Calculations on C-site Cl paired with C-site N in 4H-SiC (4H polytype, charge -1, spin 1/2, on the hexagonal site of C and the hexagonal site of C, about C1 symmetry, nucleus: Si with 4 C at 1.88 to 1.89 Å, 2.68 Å from the atom with the most spin) with DD-PBE0 on HSE06 geometries (remark: rough, as it's sensitive to the k-mesh; the isotropic part lacks core polarization) yield an isotropic hyperfine constant a(²⁹Si) of -31.0 MHz and an anisotropic ²⁹Si hyperfine constant b (A∥ = a + 2b) of -1.49 MHz.
Calculations on substitutional Sn paired with an interstitial Cu atom in diamond cubic Si (charge 0, spin 1/2, about C2v symmetry, nucleus: Si with 4 Si at 2.34 to 2.36 Å, 4.77 Å from the atom with the most spin, mean of 2 alike) with HSE (remark: probably depends on the cell's size; the isotropic part lacks core polarization) yield an isotropic hyperfine constant a(²⁹Si) of -52.9 MHz and an anisotropic ²⁹Si hyperfine constant b (A∥ = a + 2b) of -1.50 MHz.
Calculations on Si-site Hf paired with Si-site Mg in low quartz (SiO2) (charge -1, spin 1/2, about C1 symmetry, nucleus: Si with 4 O at 1.61 to 1.65 Å, 4.15 Å from the atom with the most spin) with PBEsol on HSE06 geometries (remark: HSE06, which gave the structure, may spread the hole too far; the isotropic part lacks core polarization) yield an isotropic hyperfine constant a(²⁹Si) of 1.07 MHz and an anisotropic ²⁹Si hyperfine constant b (A∥ = a + 2b) of -0.19 MHz.